Simulation summary

Calculations on SnGeSi2O8 [Immm] with PBEsol yield an energy of formation of -2.16 eV/atom.
Calculations on GeSSe [P3m1] with rev-vdW-DF2 yield a bulk modulus of 39 GPa.
With EAM (force field), we obtain for CoCu2Al2 [R3m] (+2% biaxial strain in the (0001) plane, other dimensions held) an energy relative to the unstrained cell of 6.615 meV/atom and a mean in-plane stress, positive in tension of 3.888 GPa.
Calculations on PbSnSbBi [R3m] (at a pressure of 0.5 GPa) with PBE yield a volume of 34.2 Å³/atom.
Calculations on NbMoAl10 [P312] with r2SCAN (remark: doubtful) yield a density of states within about 0.4 eV of the Fermi level of 0.299 states/eV per atom.
Calculations on K2MgSiO4 [F-43m] with MACE-MPA-0 (machine-learned potential) yield a volume of 17.2 Å³/atom.
With PBEsol, we obtain for Ga4Al2P3As3 [Cm] (+2% uniaxial strain along [010]) a mean electron mass of 0.09 m_e.
With PET-OMAD-S (machine-learned potential), we obtain for CdAs2 [I4122] (under biaxial strain of -1% in the (001) plane) a volume of 24.5 Å³/atom.